We ran r²SCAN+U on BaFe2(P2O7)F2 (No. 59) and found that its ρ is 4.08 g/cm³ and its signed distance to the hull of all other phases (positive above) is -22 meV atom⁻¹. When ordered Mg0.4Hg0.2Zn0.4Se (No. 5) is calculated with r²SCAN+rVV10, the ρ is 5.14 g/cm³, the signed distance to the hull of all other phases (positive above) is 26 meV atom⁻¹ and the cohesive energy is 3.07 eV atom⁻¹.